Calculated properties

Q: What does r2SCAN+rVV10 give for an AlN(10-10) slab with 3.2 HBr per nm² adsorbed on its originally bare surface (0.93 nm² cell) (remark: from a provisional projection)?
A: The avg. ICOHP (N–Al back bonds, intact), before modification, surface N binding 1 added H is -6.81 eV and the avg. ICOHP (N–Al back bonds, intact), after modification, surface N bound to 1 added H is -5.47 eV.

Task: estimate the HSE06-D3(BJ)//r2SCAN+rVV10 result for the etch step *Hf + *OH + HF(g) + NH3(g) → *Hf-F + H2O(g) + NH3(g) (HF turning OH into H2O, with NH3 as the proton's relay) on aminated (001) surface of monoclinic HfO$_{2}$, with 3.8 bridging NH$_{2}$ and 3.8 bridging OH per nm² (1.06 nm² cell) (remark: not checked against measurements; other bonds change too; the barrier may be largely the molecule's release from another site; the surface is metastable, as it has a lower form).
Answer: reverse barrier from the adsorbed products 0.65 eV and overall activation barrier including product desorption (maximum energy increase from any state to a subsequent one) 1.50 eV

Q: What does r2SCAN+rVV10 give for methoxo(methyl)bis(methylcyclopentadienyl)hafnium adsorbed on a full inhibitor layer of acetylacetone (enol) (bound by Hacac → C5H7O2* + ½ H2; 2.5 per nm²) on bare ruthenium(0001) (1.57 nm² cell)?
A: The smallest separation between an H atom of the molecule and an O atom of an inhibitor is 2.34 Å, the precursor Hf height above the top non-hydrogen atom of the undisturbed layer is 0.4 Å and the adsorbate net charge from Bader analysis is -0.01 e.

Q: What does r2SCAN+rVV10 give for Zn/h-BN free-standing monolayer with a pentagon-heptagon grain boundary, tilt angle 21.8°, homoelemental B-B bonds (one Zn atom) (where it lands from below)?
A: The electrons lost by Zn according to Bader charge analysis is 0.03 e, the Zn magnetic moment (Hirshfeld) is 0.00 Bohr magnetons, the total spin moment M$_{tot}$ is 0 Bohr magnetons and the shortest Zn–B interatomic distance is 3.38 Å.

Task: estimate the DFT-r2SCAN result for Si substituting for W at the (103)[010] symmetric tilt grain boundary in C11b WSi2 (most stable site, one antisite atom per 1.00 nm²).
Answer: nearest-neighbor Si-Si separation around the Si antisite 2.51 Å, nearest-neighbour Si-W distance of the antisite atom 2.84 Å, q$_{Bader}$(Si antisite) -0.04 e and V$_{Voronoi}$ of the Si antisite atom 14.2 Å³

Q: What does HSE06 on r2SCAN geometries give for an O atom (bonded to 1 Ga and 2 Zn; to 1 In, 1 Ga and 1 Zn without the defect; 1.90 Å from the defect) at interstitial H (charge -1; as a hydroxyl; nearest metals Ga at 2.4 Å, Zn at 2.6 Å, In at 2.8 Å, Ga at 3.1 Å and Zn at 3.3 Å) in a-InGaZnO$_{4}$ (remark: such values missed their lab check; a learned potential made the glass; metals trap two of the electrons, and in HSE06 such forms are almost never as stable as charge +1; includes a lasting rearrangement of the glass)?
A: The ¹⁷O quadrupolar coupling constant C_Q is 4.03 MHz.

Task: estimate the transition-state theory on RPBE//r2SCAN+rVV10 result for the reaction O-SiH2I* + NH2 → O-SiHI* + NH3 (hydrogen abstraction by a radical; following O-H* + SiH2I2 → O-SiH2I* + HI; the grafted Si is bonded to one O of the surface) on α-cristobalite SiO2(101) with 4.9 single silanols per nm² (1.63 nm² cell) (remark: not checked against measurements; depends by tenths of an eV on whether the radical is hydrogen-bonded; depends on whether the radical takes a hydrogen bond).
Answer: log10 of the gas-surface reaction rate per available site (s⁻¹) at a reactant partial pressure of 1 Torr and 200 °C 4.8, log10 of the gas-surface reaction rate per available site (s⁻¹) at a reactant partial pressure of 1 Torr and 300 °C 4.4 and log10 of the gas-surface reaction rate per available site (s⁻¹) at a reactant partial pressure of 1 Torr and 400 °C 4.1

Q: What does RPBE on r2SCAN+rVV10 geometries give for one K atom on free-standing graphene with a six-atom hole (one ring) whose 6 rim atoms each carry one H (remark: the same calculation in r2SCAN+rVV10 missed its lab check)?
A: The binding energy at the global-minimum site with respect to the free atom, positive if bound is 0.85 eV, the transition-state energy for penetration relative to the free atom is 0.89 eV, the energy relative to an adatom on the pristine sheet at its deepest site is 0.03 eV and the relative energy of the pass-through transition state (zero: adatom on pristine sheet) is 1.77 eV.

Task: estimate the LAK result for platinum digermanide in Pnnm, #58 (r2SCAN structure, axes c < a < b).
Answer: ρ₀λ product along a (constant mean free path approximation) 21.7 ×10⁻¹⁶ Ω m², b-axis ρ₀λ figure of merit in the constant-mean-free-path approximation 13.8 ×10⁻¹⁶ Ω m², c-axis ρ₀λ figure of merit in the constant-mean-free-path approximation 19.2 ×10⁻¹⁶ Ω m² and ρλ product (constant mean free path, from the direction-averaged conductivity) 17.6 ×10⁻¹⁶ Ω m²

Task: estimate the HSE06 ΔSCF result for an O atom (bonded to 1 H at 0.97 Å, 1 Al at 1.88 Å and 1 Zn at 1.92 Å; bonded to the added H; 0.3 Å into the amorphous Al2O3 from the interface) at an O vacancy with added 2 H (charge +4; 0.3 Å into the amorphous InGaZn4O7 from the interface) in a stack of a-Al$_{2}$O$_{3}$/a-InGaZn$_{4}$O$_{7}$ stack (remark: atoms' shifts narrowly missed their lab check; one small model of the interface; includes a wider rearrangement of the stack; atoms move off their sites; the passivant doesn't stay bonded at the defect; includes this model's interface dipole).
Answer: ΔBE(O 1s) vs. the interior mean of defect-free amorphous InGaZn$_{4}$O$_{7}$ 3.03 eV

Task: estimate the DFT-r2SCAN result for a Zn atom (neighbours O at 1.92, 2.00 and 2.02 Å; H at 1.61 Å; nearest metal Zn at 2.88 Å; 1.61 Å from the defect) at interstitial H (charge -1; as H on metal; nearest metals Zn at 1.6 Å, Zn at 1.6 Å, In at 2.7 Å, Zn at 3.1 Å and Zn at 3.2 Å) in amorphous 1:3:6 indium-gallium-zinc oxide (remark: such values missed their lab check; a learned potential made the glass; usually not the lowest form at this charge; includes a lasting rearrangement of the glass).
Answer: ⁶⁷Zn C_Q 10.8 MHz and EFG asymmetry parameter η 0.87

Q: What does r2SCAN+rVV10//rev-vdW-DF2 give for *Mo(NH)(CO)4 → *Mo(CO)4 + *NH on β-Mo2N(001) (Mo/N-terminated) (remark: the same calculation in rev-vdW-DF2 missed its lab check)?
A: The activation energy (E$_{a}$) relative to the adsorbed reactant state is 0.68 eV.